Simulation summary

With r2SCAN meta-GGA, we obtain for Ni_Al at the Σ3 (111)[1-10] STGB in CsCl-type RuAl (most stable solute configuration, Γ = 1/0.62 atoms/nm²) a distance from the Ni solute to the nearest Ru atom of 2.47 Å, a distance from the Ni solute to the nearest Al atom of 3.04 Å, a net atomic charge of the Ni solute (Bader) of 0.04 e, a Hirshfeld magnetic moment of the nickel solute of 0.20 μ_B and a Voronoi atomic volume of segregated Ni of 14.0 Å^3.